{"formula": "Mo at the Rh(111)/TaN(0001) coincidence interface with Ta-terminated WC-type TaN", "case": "most stable site, one solute atom per 1.00 nm², matched at 16:13 surface cells, rotated by 13.9°, TaN strained by 1.5% and 1.5%", "xc": "DFT (r2SCAN)", "remark": "an idealized interface, with no sites tried inside the TaN", "shortest Mo-Rh distance from the solute [Å]": 2.65, "Bader charge of the Mo solute [e]": 1.05, "Voronoi volume of the Mo solute [Å³]": 13.6}